First-principles data

We ran r²SCAN+rVV10 on antipolar Pbca ZrO₂ co-doped with 6.25% Al and 6.25% Ga on the cation sublattice and charge-compensated by 3.12% vacancies on the O sublattice (stress-free, one quasi-random Zr28Al2Ga2O62 cell) and found that its mean q_B(Al) is 2.59 e, its mean q_B(Zr) is 2.68 e, its mean q_B(Ga) is 1.97 e and its mean q_B(O) is -1.36 e.